Simulation summary

When a P-for-Si substitution paired with a missing C atom (P_Si–v_C) in 4H-silicon carbide (4H polytype, charge 0, spin 1/2, on the quasi-cubic site of C and the quasi-cubic site of Si, about Cs symmetry, nucleus: C with 4 Si at 1.87 to 1.89 Å, 1.89 Å from the atom with the most spin) is calculated with hybrid DFT (HSE06), the isotropic ¹³C hyperfine coupling a is 20.5 MHz, the axial ¹³C hyperfine coupling b (A∥ = a + 2b) is 3.82 MHz, the net spin on the atom (in its Voronoi cell) is 0.041 electrons, the net s spin on the atom (in its PAW sphere) is 0.003 electrons and the net p spin on the atom (in its PAW sphere) is 0.017 electrons.